Relaxed structures from a DFT study of N on C's site next to a vacancy of Si in SiC (F-43m); 3C polytype

They can include metastable forms, forms that only their symmetry keeps from distorting, and reference structures, such as a clean host or a free molecule. Many lattices were held, and may come from another functional. Learned potentials proposed many of the starting structures, and made any amorphous part.

A supercell with the defect (107 C, 1 N and 107 Si atoms, charge -1, net moment 2 μB), relaxed in HSE06:
215
Lattice="0 13.0701 0 -13.0701 0 0 0 0 13.0701" pbc="T T T"
Si -10.894 2.178 0.001
Si -6.54 2.173 0.004
Si -8.716 4.352 0.003
Si -10.893 10.89 -0.001
Si -6.536 10.889 0.001
Si -8.716 13.068 0.002
Si -4.361 13.067 0.003
C -11.984 1.088 1.089
C -7.629 1.085 1.094
C -3.27 1.089 1.087
C -9.806 3.265 1.092
C -5.447 3.266 1.089
C -1.097 3.266 1.082
C -11.978 5.444 1.088
C -7.624 5.443 1.087
C -3.27 5.444 1.085
C -9.802 7.622 1.088
C -5.447 7.617 1.082
C -1.089 7.624 1.085
C -11.982 9.802 1.088
C -7.625 9.799 1.089
C -3.269 9.805 1.088
C -9.805 11.978 1.091
C -5.448 11.978 1.092
C -1.091 11.982 1.088
Si -10.893 0.001 2.18
Si -2.18 0.003 2.178
Si -8.714 2.178 2.18
Si -4.357 2.18 2.179
Si -0.004 2.179 2.176
Si -10.891 4.356 2.177
Si -6.534 4.356 2.179
Si -2.18 4.357 2.176
Si -8.71 6.533 2.178
Si -4.356 6.533 2.176
Si 0.001 6.535 2.174
Si -10.89 8.713 2.177
Si -6.534 8.709 2.176
Si -2.178 8.714 2.174
Si -8.713 10.89 2.18
Si -4.357 10.892 2.177
Si -0.001 10.893 2.177
Si -6.536 13.069 2.181
C -9.803 1.088 3.27
C -5.448 1.088 3.267
C -1.091 1.091 3.267
C -11.977 3.267 3.263
C -7.625 3.265 3.267
C -3.268 3.268 3.267
C -9.802 5.444 3.265
C -5.445 5.445 3.267
C -1.086 5.447 3.261
C -11.979 7.625 3.265
C -7.623 7.622 3.267
C -3.266 7.627 3.261
C -9.802 9.802 3.268
C -5.446 9.806 3.263
C -1.088 9.804 3.265
C -11.982 11.982 3.268
C -7.625 11.98 3.271
C -3.269 11.982 3.265
Si -8.711 0.002 4.361
Si -4.356 0.002 4.358
Si -0.001 0.004 4.358
Si -10.89 2.179 4.361
Si -6.531 2.182 4.36
Si -2.179 2.183 4.363
Si -13.065 4.358 4.352
Si -8.711 4.357 4.358
Si -4.354 4.36 4.363
Si -10.887 6.535 4.356
Si -6.53 6.534 4.364
Si -2.177 6.536 4.353
Si -13.068 8.715 4.355
Si -8.71 8.712 4.358
Si -4.356 8.718 4.352
Si -10.89 10.893 4.357
Si -6.534 10.893 4.361
Si -2.178 10.896 4.356
C -11.981 1.091 5.447
C -3.274 1.086 5.442
C -5.447 3.266 5.442
C -1.077 3.275 5.434
C -11.975 5.447 5.443
C -7.627 5.439 5.442
C -3.26 5.453 5.437
C -9.799 7.624 5.446
C -5.438 7.636 5.434
C -1.085 7.628 5.442
C -11.979 9.804 5.445
C -7.623 9.802 5.447
C -3.266 9.808 5.442
C -9.802 11.982 5.447
C -1.089 11.985 5.446
C -7.622 1.092 5.45
C -9.796 3.266 5.453
C -5.447 11.988 5.453
Si -10.891 0.003 6.536
Si -6.532 0.014 6.55
Si -2.181 0.009 6.537
Si -8.699 2.181 6.55
Si -0.007 2.183 6.536
Si -10.889 4.357 6.537
Si -2.183 4.366 6.54
Si -13.067 6.536 6.533
Si -8.704 6.533 6.537
Si -4.347 6.53 6.54
Si -10.887 8.714 6.534
Si -6.53 8.706 6.536
Si -2.177 8.716 6.533
Si -8.71 10.892 6.536
Si -4.356 10.894 6.537
Si 0.001 10.896 6.534
Si -4.356 2.204 6.551
Si -6.509 4.358 6.552
C -3.174 3.198 7.53
C -5.514 5.538 7.532
C -9.801 1.089 7.627
C -1.085 1.086 7.631
C -11.981 3.268 7.624
C -9.798 5.444 7.626
C -1.08 5.453 7.616
C -11.975 7.627 7.622
C -7.627 7.628 7.631
C -3.26 7.633 7.616
C -9.802 9.805 7.625
C -5.445 9.803 7.624
C -1.086 9.808 7.622
C -11.978 11.982 7.625
C -7.624 11.982 7.627
C -3.27 11.985 7.626
C -5.447 1.112 7.65
C -7.601 3.266 7.65
Si -4.359 0.008 8.715
Si -0.001 0.002 8.713
Si -10.893 2.18 8.714
Si -2.195 2.204 8.713
Si -8.706 4.354 8.715
Si -0.006 4.36 8.71
Si -10.889 6.533 8.713
Si -6.509 6.518 8.712
Si -2.183 6.53 8.704
Si -13.065 8.718 8.712
Si -8.711 8.712 8.713
Si -4.354 8.707 8.71
Si -10.891 10.893 8.714
Si -6.534 10.89 8.714
Si -2.18 10.894 8.713
Si -8.716 13.067 8.718
Si -6.521 2.192 8.765
C -11.98 1.088 9.804
C -7.636 1.077 9.806
C -3.294 1.112 9.804
C -9.802 3.266 9.804
C -1.086 3.267 9.804
C -11.981 5.445 9.802
C -7.601 5.42 9.803
C -9.795 7.617 9.804
C -5.447 7.628 9.804
C -1.077 7.636 9.795
C -11.977 9.806 9.803
C -7.625 9.803 9.805
C -3.268 9.803 9.802
C -9.806 11.978 9.805
C -5.447 11.981 9.804
C -1.097 11.988 9.804
C -3.175 5.539 9.871
N -5.596 3.117 9.953
Si -10.894 -0.001 10.892
Si -2.193 0.014 10.889
Si -8.717 2.173 10.897
Si -4.408 2.192 10.878
Si -0.003 2.182 10.888
Si -6.521 4.305 10.878
Si -10.893 4.356 10.89
Si -2.195 4.358 10.866
Si -8.699 6.52 10.889
Si -4.356 6.518 10.866
Si -0.007 6.534 10.887
Si -10.89 8.709 10.89
Si -6.531 8.71 10.888
Si -2.179 8.706 10.887
Si -8.714 10.889 10.892
Si -4.357 10.89 10.89
Si -0.004 10.893 10.89
Si -6.54 13.066 10.897
C -9.808 1.085 11.985
C -5.45 1.077 11.993
C -1.094 1.092 11.978
C -11.98 3.265 11.982
C -7.636 3.263 11.993
C -3.294 3.267 11.958
C -9.801 5.443 11.98
C -5.447 5.42 11.958
C -1.085 5.439 11.984
C -11.981 7.622 11.979
C -7.622 7.62 11.978
C -3.274 7.628 11.984
C -9.803 9.799 11.982
C -5.448 9.803 11.982
C -1.091 9.802 11.979
C -11.984 11.98 11.982
C -7.629 11.976 11.985
C -3.27 11.982 11.98
Si -0.004 0.002 13.068
Si -2.193 2.181 13.056
Si -4.359 4.354 13.062
Si -0.001 4.357 13.068
Si -10.891 6.533 13.067
Si -6.532 6.52 13.056
Si -2.181 6.533 13.06
Si -8.711 8.709 13.068
Si -4.356 8.712 13.068
Si -0.001 8.712 13.066
Si -2.18 10.892 13.067

A supercell with the defect (107 C, 1 N and 107 Si atoms, charge -1), relaxed in HSE06:
215
Lattice="0 13.0701 0 -13.0701 0 0 0 0 13.0701" pbc="T T T"
Si -4.36 0 0.002
Si -10.893 2.179 0.001
Si -6.538 2.174 0.003
Si -8.714 4.353 0.002
Si -10.892 10.891 0
Si -6.533 10.89 0.001
Si -8.714 13.068 0.002
C -11.983 1.09 1.09
C -7.627 1.086 1.093
C -3.268 1.092 1.087
C -9.804 3.266 1.092
C -5.446 3.267 1.09
C -1.095 3.267 1.083
C -11.976 5.445 1.091
C -7.621 5.444 1.087
C -3.268 5.444 1.085
C -9.8 7.623 1.089
C -5.445 7.618 1.083
C -1.088 7.625 1.087
C -11.98 9.803 1.089
C -7.623 9.8 1.09
C -3.268 9.807 1.09
C -9.803 11.979 1.092
C -5.447 11.979 1.092
C -1.09 11.983 1.089
Si -10.893 0.001 2.179
Si -6.535 -0.001 2.179
Si -2.179 0.004 2.177
Si -8.714 2.178 2.179
Si -4.356 2.181 2.178
Si -0.004 2.181 2.175
Si -10.89 4.357 2.176
Si -6.532 4.356 2.178
Si -2.179 4.359 2.174
Si -13.068 6.536 2.173
Si -8.709 6.534 2.177
Si -4.354 6.533 2.175
Si -10.89 8.713 2.177
Si -6.532 8.709 2.175
Si -2.176 8.714 2.174
Si -8.712 10.89 2.179
Si -4.356 10.893 2.176
Si 0 10.893 2.177
C -9.802 1.089 3.27
C -5.446 1.089 3.267
C -1.09 1.091 3.268
C -11.976 3.268 3.264
C -7.624 3.266 3.267
C -3.267 3.269 3.269
C -9.801 5.446 3.264
C -5.443 5.446 3.269
C -1.086 5.448 3.263
C -11.978 7.626 3.266
C -7.622 7.624 3.267
C -3.265 7.627 3.263
C -9.801 9.803 3.268
C -5.445 9.807 3.264
C -1.087 9.805 3.266
C -11.98 11.982 3.268
C -7.624 11.981 3.27
C -3.267 11.982 3.265
Si -8.712 0.001 4.36
Si -4.356 -0.001 4.355
Si 0 0.003 4.358
Si -10.89 2.179 4.36
Si -6.534 2.179 4.356
Si -2.178 2.183 4.361
Si -13.063 4.36 4.351
Si -8.715 4.356 4.354
Si -4.353 4.36 4.363
Si -10.888 6.536 4.356
Si -6.53 6.535 4.361
Si -2.174 6.539 4.354
Si -13.068 8.715 4.356
Si -8.709 8.712 4.358
Si -4.353 8.72 4.351
Si -10.89 10.893 4.357
Si -6.534 10.893 4.36
Si -2.176 10.895 4.356
C -11.98 1.09 5.447
C -7.622 1.091 5.45
C -3.271 1.083 5.44
C -5.447 3.265 5.443
C -1.075 3.273 5.434
C -11.974 5.449 5.444
C -7.631 5.442 5.439
C -3.259 5.453 5.441
C -9.799 7.625 5.446
C -5.44 7.638 5.434
C -1.084 7.629 5.444
C -11.978 9.805 5.446
C -7.623 9.804 5.447
C -3.264 9.808 5.444
C -9.801 11.982 5.447
C -1.088 11.984 5.446
C -9.795 3.266 5.453
C -5.446 11.988 5.453
Si -10.891 0.002 6.537
Si -6.534 0.011 6.549
Si -2.177 0.006 6.538
Si -8.703 2.178 6.549
Si -4.365 2.185 6.54
Si -0.002 2.182 6.537
Si -6.53 4.348 6.537
Si -10.89 4.357 6.537
Si -2.167 4.377 6.536
Si -13.067 6.538 6.538
Si -8.707 6.535 6.538
Si -4.336 6.546 6.535
Si -10.888 8.715 6.536
Si -6.531 8.711 6.537
Si -2.175 8.715 6.539
Si -13.068 10.895 6.536
Si -8.711 10.892 6.537
Si -4.355 10.893 6.538
C -3.146 3.163 7.503
C -5.556 5.57 7.497
C -9.801 1.089 7.627
C -1.081 1.083 7.629
C -11.979 3.269 7.625
C -7.604 3.264 7.65
C -9.798 5.444 7.627
C -1.078 5.456 7.621
C -11.973 7.629 7.624
C -7.631 7.632 7.629
C -3.257 7.634 7.621
C -9.802 9.806 7.626
C -5.444 9.804 7.625
C -1.084 9.809 7.624
C -11.977 11.981 7.626
C -7.624 11.982 7.627
C -3.268 11.985 7.627
C -5.448 1.11 7.65
Si -13.068 0 8.715
Si -4.357 0.006 8.717
Si -10.892 2.18 8.715
Si -2.178 2.193 8.725
Si -8.707 4.356 8.717
Si -0.006 4.36 8.713
Si -10.89 6.534 8.715
Si -6.521 6.536 8.724
Si -2.202 6.51 8.733
Si -13.067 8.716 8.717
Si -8.713 8.716 8.716
Si -4.353 8.706 8.712
Si -10.89 10.893 8.716
Si -6.533 10.89 8.715
Si -2.179 10.892 8.715
Si -8.717 13.066 8.719
Si -6.526 2.187 8.765
C -11.979 1.09 9.806
C -7.637 1.076 9.806
C -3.292 1.113 9.803
C -9.801 3.267 9.804
C -1.085 3.27 9.806
C -11.98 5.446 9.803
C -7.6 5.421 9.803
C -3.212 5.498 9.83
C -9.794 7.618 9.805
C -5.442 7.627 9.805
C -1.074 7.638 9.794
C -11.975 9.808 9.803
C -7.623 9.804 9.806
C -3.266 9.803 9.802
C -9.805 11.978 9.806
C -5.446 11.982 9.805
C -1.095 11.989 9.805
N -5.597 3.116 9.942
Si -2.216 4.386 10.846
Si -4.327 6.495 10.845
Si -10.893 0 10.893
Si -2.191 0.014 10.892
Si -8.716 2.174 10.898
Si -4.404 2.2 10.877
Si -0.003 2.187 10.89
Si -6.514 4.309 10.878
Si -10.894 4.358 10.892
Si -8.699 6.522 10.892
Si -0.01 6.535 10.89
Si -10.89 8.709 10.893
Si -6.526 8.709 10.889
Si -2.178 8.702 10.889
Si -8.713 10.889 10.894
Si -4.355 10.889 10.891
Si -0.003 10.893 10.892
Si -6.539 13.067 10.898
C -9.806 1.086 11.986
C -5.448 1.08 11.99
C -1.093 1.094 11.979
C -11.978 3.267 11.983
C -7.633 3.265 11.99
C -3.292 3.27 11.956
C -9.8 5.444 11.981
C -5.442 5.421 11.956
C -1.083 5.437 11.986
C -11.979 7.624 11.98
C -7.619 7.62 11.979
C -3.275 7.63 11.985
C -9.801 9.8 11.982
C -5.446 9.804 11.983
C -1.09 9.804 11.98
C -11.983 11.982 11.982
C -7.627 11.977 11.986
C -3.269 11.983 11.981
Si -0.004 0.003 13.068
Si -2.194 2.187 13.053
Si -4.357 4.355 13.06
Si -0.002 4.361 13.066
Si -10.891 6.534 13.068
Si -6.526 6.519 13.053
Si -2.179 6.533 13.056
Si -8.71 8.709 13.068
Si -4.352 8.71 13.066
Si -0.001 8.712 13.067
Si -2.179 10.892 13.068
